{"formula": "gaseous SnCl(NH2)2", "case": "name: diamidochlorotin", "xc": "ωB97X-D3(BJ)", "minimum Hirshfeld spin population on a single amido ligand": 0.17, "highest net Hirshfeld spin carried by any one amido (NH2) ligand": 0.21}
{"formula": "gaseous SnH(NH2)2", "case": "name: diamidohydridotin", "xc": "ωB97X-D3(BJ)", "minimum Hirshfeld spin population on a single amido ligand": 0.12, "highest net Hirshfeld spin carried by any one amido (NH2) ligand": 0.17}
{"formula": "gaseous NbO(NH2)3⁺", "case": "doublet, cation of: triamidooxoniobium", "xc": "ωB97X-D3(BJ)", "minimum Hirshfeld spin population on a single amido ligand": 0.07, "highest net Hirshfeld spin carried by any one amido (NH2) ligand": 0.89}
{"formula": "gaseous GaH(NH2)2⁺", "case": "doublet, cation of: diamidohydridogallium", "xc": "ωB97X-D3(BJ)", "minimum Hirshfeld spin population on a single amido ligand": 0.07, "highest net Hirshfeld spin carried by any one amido (NH2) ligand": 0.92}